Calculations on Mn4Au5Sn4 [P-43m] with r2SCAN yield an energy of formation of -0.2 eV/atom. With r2SCAN+U, we obtain for barium nickel fluoride (BaNiF5) [No. 131] an energy of formation of -2.9 eV/atom. With PBE, we obtain for rubidium scandium telluride (RbScTe2) [No. 166] an energy of formation of -1.2 eV/atom. With r2SCAN, we obtain for PtBe5 [F-43m] an energy of formation of -0.5 eV/atom. With r2SCAN+rVV10, we obtain for ScAl(OH)6 [P21] an energy of formation of -2.0 eV/atom. With r2SCAN, we obtain for the K-Pt-Bi compound KPtBi [No. 62] (no spin) an energy of formation of -0.4 eV/atom. With r2SCAN, we obtain for GdTiN2 [R-3m] an energy of formation of -1.7 eV/atom. With r2SCAN, we obtain for Tl2Cu3FeSe4 [Cmme] an energy of formation of -0.4 eV/atom.